When the gas-phase abstraction SiH(CH3)3 + NH2 → Si(CH3)3 + NH3 is calculated with CCSD(T)//ωB97X-D3(BJ), the reaction enthalpy at 298 K is -51.2 kJ/mol.

When the exchange reaction AlF3(g) + SiH(CH3)3(g) → AlHF2(g) + SiF(CH3)3(g) is calculated with CCSD(T)//ωB97X-D3(BJ) (remark: not checked against measurements), the reaction enthalpy at 298 K is 15.0 kJ/mol.

When the exchange reaction SiCl(CH2CH3)2(CH3)(g) + Zn(C2H5)2(g) → SiCl(CH2CH3)3(g) + Zn(C2H5)(CH3)(g) is calculated with ωB97M-V//ωB97X-D3(BJ) (remark: not checked against measurements), the reaction enthalpy at 298 K is -11.9 kJ/mol, the Gibbs energy of reaction at 100 °C and 1 bar is -8.8 kJ/mol, the Gibbs energy of reaction at 200 °C and 1 bar is -7.9 kJ/mol, the Gibbs energy of reaction at 300 °C and 1 bar is -6.9 kJ/mol and the Gibbs energy of reaction at 400 °C and 1 bar is -6.0 kJ/mol.

We ran CCSD(T)//ωB97X-D3(BJ) on the exchange reaction RuOF4(g) + SiCl4(g) → RuOClF3(g) + SiCl3F(g) (remark: not checked against measurements) and found that its reaction enthalpy at 298 K is -101.2 kJ/mol.

We ran PBE0-D3(BJ)//ωB97X-D3(BJ) on the gas-phase reaction Mo(N(CH3)2)4 + Si(NH2)4 → Mo(N(CH3)2)3(NH2) + Si(NH2)3(N(CH3)2) (second reactant: a molecular model of an amino group; surface modeled: silicon nitride) (remark: not checked against measurements) and found that its reaction enthalpy at 298 K is 23.8 kJ/mol.

We ran ωB97M-V//ωB97X-D3(BJ) on the exchange reaction TaH(CH3)2Cl2(g) + SiH4(g) → TaH2(CH3)Cl2(g) + SiH3CH3(g) (remark: not checked against measurements) and found that its reaction enthalpy at 298 K is 7.4 kJ/mol, its Gibbs energy of reaction at 100 °C and 1 bar is 2.5 kJ/mol, its Gibbs energy of reaction at 200 °C and 1 bar is 1.2 kJ/mol, its Gibbs energy of reaction at 300 °C and 1 bar is -0.2 kJ/mol and its Gibbs energy of reaction at 400 °C and 1 bar is -1.5 kJ/mol.

We ran r2SCAN-D4//ωB97X-D3(BJ) on the protolysis reaction Ga(CH3)3(g) + (CH3)2NNH2(g) → Ga(CH3N(CH3)NH)(CH3)2(g) + CH4(g) and found that its reaction enthalpy at 298 K is -75.1 kJ/mol.

When Ru(C6H6) + SiHCl3 → RuH(SiCl3)(C6H6) (gas phase, oxidative addition) is calculated with r2SCAN-D4//ωB97X-D3(BJ) (ωB97X-V for some structures) (remark: the same calculation in ωB97M-V missed its lab check on transition metals' reaction enthalpies; an atom bridges the metal and another atom in the product), the reaction enthalpy at 298 K is -272.2 kJ/mol.

We ran CCSD(T)//ωB97X-D3(BJ) on the exchange reaction RuF5(g) + SiH2I2(g) → RuF4I(g) + SiH2FI(g) (remark: not checked against measurements) and found that its reaction enthalpy at 298 K is -189.9 kJ/mol.

When the gas-phase conversion of Al(C2H5)(NH2)2 to Al(NH2)3 via protonolysis by NH3 with release of C2H6 is calculated with PBE0-D3(BJ)//ωB97X-D3(BJ), the reaction enthalpy at 298 K is -87.4 kJ/mol.

When the gas-phase protolysis Mo(CH2CHCH2)Cp(CO)2 + CH3CH(CH3)OH → Mo(CH3CH(CH3)O)Cp(CO)2 + CH3CHCH2 is calculated with PBE0-D3(BJ)//ωB97X-D3(BJ) (remark: the same calculation in ωB97M-V missed its lab check on transition metals' reaction enthalpies), the reaction enthalpy at 298 K is 55.3 kJ/mol.

When the exchange reaction TiH3I(g) + SiH4(g) → TiH4(g) + SiH3I(g) is calculated with PBE0-D3(BJ)//ωB97X-D3(BJ) (remark: not checked against measurements), the reaction enthalpy at 298 K is 121.2 kJ/mol.